Formula  Symmetry  Case  Theory  Remark  Result  measured
U₄Ir₄TlIn  P4/m, No. 83  -  GGA-PBEsol  -  net magnetization 0.24 Bohr magnetons per atom  -
AgRu  P4/mmm, No. 123  -  RPA@PBEsol  doubtful: it includes the strain energy of another functional's geometry  formation energy 0.63 eV per atom  -
Ti₂CoCu  P4/mmm, No. 123  with the lattice vectors of Ti₂CoAu  HSE06 hybrid DFT  -  net magnetization 0.50 Bohr magnetons per atom  -
ordered W₀.₇₅Mo₀.₂₅S₂  Imm2, No. 44  pressurized to 8 GPa  DFT-LDA  -  orientationally averaged effective hole mass (harmonic average) 0.469 m_0  -
Fe₂Ni₅Zn  I4/mmm, No. 139  -  DFT-LDA  -  density of states N(E) averaged over approximately E_F ± 0.2 eV 0.974 states/eV per atom; spin polarization ratio near the Fermi energy -35.87 %; largest local magnetic moment (spin contribution) 2.361 μ_B  -
Pb₃HgTe₄  P4/mmm, No. 123  -  GGA-PBEsol  -  formation energy -0.26 eV per atom  -
BaPbAu₂As₂  P3̄m1, No. 164  under biaxial strain of +1.6% in the (112̄0) plane  HSE06 hybrid DFT  -  density of states N(E) averaged over approximately E_F ± 0.2 eV 0.116 states/eV per atom  -
GeCl3  R-3  at 1 GPa  GW (G0W0@HSE06)  -  calculated direct band gap 6.928 eV; median energy of optical transitions 12.28 eV  -
α-Li₃N  -  under biaxial strain of -1.2% in the (0001) plane  GGA-PBEsol  -  calculated band gap 1.08 eV  unstrained Li3N (P6/mmm): band gap 2.2 eV (300 K)
montroydite (HgO)  Pnma, No. 62  -1.6% uniaxial strain parallel to [010]  HSE06+D3(BJ)  -  calculated direct band gap 2.621 eV; median energy of optical transitions 6.840 eV  -
Mg₂Zn₃Se₂O₃  P1, No. 1  -  HSE06 hybrid DFT  -  calculated density 4.731 g/cm³; mean distance to the closest neighbouring atom 2.080 Å; cell length a 5.090 Å; b lattice parameter 6.064 Å; c 6.158 Å; mean distance between the selenium site and the 4 closest atoms 2.472 Å  -
YRu2GeP  I4mm  -  GGA-PBEsol  -  calculated band gap 0.00 eV  -
VSnS₃Se  Ima2, No. 46  -  PET-OMat-S (machine-learned potential)  -  mean atomic volume 23.2 A^3/atom  -
WPd₉Au₂  I4/mmm, No. 139  -  r2SCAN meta-GGA  -  calculated density 13.80 g/cm³; mean distance to the closest neighbouring atom 2.713 Å; cell length a 5.640 Å; c 23.23 Å; mean distance between the tungsten site and the 12 closest atoms 2.740 Å  -
Ti₃IrPd₂Ge₂Si  Amm2, No. 38  -  HSE06 hybrid DFT  -  calculated band gap 0.00 eV  -
RuCo6Ni  P4/mmm  -  r2SCAN meta-GGA  -  mean atomic volume 11.3 A^3/atom  -